| Crystal | Space group | Case | Functional | Remark | Result |
|---|---|---|---|---|---|
| O<sub>5</sub>SeSn | No. 15 | - | optB88-vdW | doubtful | hole mass (harmonic mean over directions) 3.237 m_e |
| Ti3V3MoMn | R-3 | - | MACE-MPA-0 (machine-learned potential) | without LO-TO splitting | top optical phonon 271 cm⁻¹ |
| AgGaTe<sub>2</sub> (silver gallium ditelluride) | No. 38 | uniaxial strain ∥ [010]: -2.4% | MVS | - | density of states within about 0.4 eV of the Fermi level 0.165 states/eV per atom |
| ordered Cd<sub>0.25</sub>Mg<sub>0.75</sub>S | No. 25 | - | HSE06+BSE | - | median energy of the optical transitions 6.045 eV |